{"formula": "As vacancy near the interface of Al2O3 on an As-terminated In0.5Ga0.5As(001) surface", "case": "1.1 Å into the In0.5Ga0.5As from interface 1, the upper As-terminated (001) face of In0.5Ga0.5As against Al2O3, at a site bonded to 1 Al + 1 Ga + 1 In", "xc": "hybrid DFT (HSE06)", "remark": "one site in one model; one charge is only metastable; not converged with the cell's size; a charge may be bound only by the small cell; this method missed its lab check; includes rebonding", "vertical transition level relative to the valence band maximum of In0.5Ga0.5As, q = 0 → +1 [eV]": 0.77, "Franck-Condon shift in the final state of the 0 → +1 charge transition [eV]": 0.17, "ΔQ between the relaxed geometries of charge states +1 and 0 [amu^½ Å]": 4.5}
{"formula": "an As vacancy near the interface of pseudomorphic In0.5Al0.5As on In0.5Ga0.5As(001)", "case": "6.6 Å into the In0.5Ga0.5As from interface 1, at a site bonded to 2 Ga + 2 In", "xc": "hybrid DFT (HSE06)", "remark": "one site in one model; a metastable level; this method missed its lab check", "vertical transition level relative to the valence band maximum of In0.5Ga0.5As, q = +3 → +2 [eV]": 0.51, "Franck-Condon shift in the final state of the +3 → +2 charge transition [eV]": 0.51, "ΔQ between the relaxed geometries of charge states +3 and +2 [amu^½ Å]": 10.0}